* P-AuBr: r2SCAN+rVV10 shifted to the HSE06 gap calculated E_onset − Eg 0.44 eV, direct absorption onset at α = 10 μm⁻¹ 3.47 eV, direct-transition absorption coefficient α(589 nm) 0.00 per μm, ideal solar cell efficiency for a 0.5 μm thick absorber with direct absorption only 5.8 %